Computed values

We ran r2SCAN+rVV10 on C₁₁H₁₁I₂N₅O₄ (space group No. 15) and found that its mean Bader effective charge QB of C is 0.85 e, its mean Bader effective charge QB of H is 0.10 e, its mean Bader effective charge QB of O is -1.24 e, its mean Bader effective charge QB of N is -1.30 e and its mean Bader effective charge QB of I is 0.48 e.
When C₆H₆Cl₂KNO₃S (space group No. 14) is calculated with r2SCAN+rVV10, the mean Bader effective charge QB of Cl is -0.15 e.
When Pd₂Se₃ (space group No. 63) is calculated with r2SCAN+rVV10, the mean Bader effective charge QB of Pd is 0.17 e and the mean Bader effective charge QB of Se is -0.11 e.
We ran DFT-r2SCAN on Sr₂Cu₃ZnGe₄ (space group No. 115) and found that its mean Bader effective charge QB of Sr is 1.37 e, its mean Bader effective charge QB of Cu is -0.25 e, its mean Bader effective charge QB of Zn is 0.11 e and its mean Bader effective charge QB of Ge is -0.52 e.
When AgZnSn (space group No. 139) is calculated with DFT-r2SCAN, the mean Bader effective charge QB of Ag is -0.24 e, the mean Bader effective charge QB of Zn is 0.15 e and the mean Bader effective charge QB of Sn is 0.08 e.
When MgNbNi₆ (space group No. 123) is calculated with DFT-r2SCAN, the mean Bader effective charge QB of Mg is 1.59 e, the mean Bader effective charge QB of Nb is 1.28 e and the mean Bader effective charge QB of Ni is -0.48 e.
When Ba₃Ag₄Sn₂ (space group No. 12) is calculated with DFT-r2SCAN, the mean Bader effective charge QB of Ba is 1.30 e, the mean Bader effective charge QB of Ag is -0.58 e and the mean Bader effective charge QB of Sn is -0.79 e.
We ran DFT-r2SCAN on La₃Au₂Zn₂Si₄ (space group No. 71) and found that its mean Bader effective charge QB of La is 1.58 e, its mean Bader effective charge QB of Au is -1.43 e, its mean Bader effective charge QB of Zn is -0.01 e and its mean Bader effective charge QB of Si is -0.47 e.